Calculated properties

crystal; symmetry; system; method; remark; result
A-lanthana; -; silicon substituting for lanthanum (Si_La), net spin 1 μB at charge 0 and 0 μB at charge -1, in a metastable form at charge 0; DD-r²SCAN; one charge is never the lowest (negative U); "ΔQ (0/-1) 2.95 amu^½ Å; peak atomic displacement for the 0/-1 charge-state pair 0.29 Å"
GaP (gallium phosphide); -; antimony substituting for gallium (Sb_Ga), net spin 0 μB at charge +2 and 1 μB at charge +1; HISS; -; "ΔQ (+2/+1) 2.01 amu^½ Å; peak atomic displacement for the +2/+1 charge-state pair 0.13 Å"
tetragonal STO; I4/mcm, no. 140; gold substituting for titanium (Au_Ti), net spin 1 μB at charge -2 and 0 μB at charge -3; HISS; "one charge is never the lowest (negative U); depends on the cell's size; may include a distortion of the host itself"; "ΔQ (-2/-3) 15.29 amu^½ Å; peak atomic displacement for the -2/-3 charge-state pair 0.93 Å"
near-interface hydrogen interstitial in a-HfO₂/ML-WS₂; -; 0.4 Å into the monolayer WS2 from interface 2, bonded to 1 O at charge +1, bonded to 1 Hf at charge -1; HSE06+D3(BJ); "one site in one model; one charge is only metastable; this method missed its lab check; includes rebonding"; ΔQ (+1/-1) 10.7 amu^½ Å
HfO2; Pca21; Mg on Hf's site, net spin 1 μB at charge +1 and 0 μB at charge 0, in a metastable form at charge 0; DD-r²SCAN; the same atoms are lower as another defect; "ΔQ (+1/0) 3.17 amu^½ Å; peak atomic displacement for the +1/0 charge-state pair 0.17 Å"
Si (silicon); -; cadmium substitutional (Cd_Si), net spin 2 μB at charge 0 and 1 μB at charge -1; HISS; the spin is unsure; "ΔQ (0/-1) 1.70 amu^½ Å; peak atomic displacement for the 0/-1 charge-state pair 0.10 Å"
α-aluminum oxide; -; complex formed by carbon substituting for oxygen and interstitial hydrogen (C_O–Hᵢ), net spin 1 μB at charge -2 and 0 μB at charge -3; HSE06 hybrid DFT; "one charge is never the lowest (negative U); the pair isn't bound at some charges"; "ΔQ (-2/-3) 2.67 amu^½ Å; peak atomic displacement for the -2/-3 charge-state pair 0.30 Å"
GaSb (gallium antimonide); -; antimony antisite on the gallium site (Sb_Ga), net spin 1 μB at charge +1 and 0 μB at charge 0; HISS; -; "ΔQ (+1/0) 2.08 amu^½ Å; peak atomic displacement for the +1/0 charge-state pair 0.07 Å"